According to transition-state theory on rev-vdW-DF2//r2SCAN+rVV10 (no better than guessing on published processes), the initial uptake of WCl5 with no inhibitor on Cu with native oxide, represented by Cu2O(100) bearing 5.6 bridging OH/nm², compared to a-SiO2 bearing 4.1 OH/nm² (precursor gas at 10 Pa) (remark: this method missed its lab check on sticking probabilities; first steps on ideal surfaces, not a film's selectivity; one patch of a glass that a learned potential made; the slab has a lower form; this approach missed its lab check on selectivity) has a log₁₀ of the uptake selectivity ratio, oxidized Cu over SiO2, at 250 °C of 1.3, a log₁₀ of the uptake selectivity ratio, oxidized Cu over SiO2, at 400 °C of 2.0 and a log₁₀ of the uptake selectivity ratio, oxidized Cu over SiO2, at 550 °C of 2.3.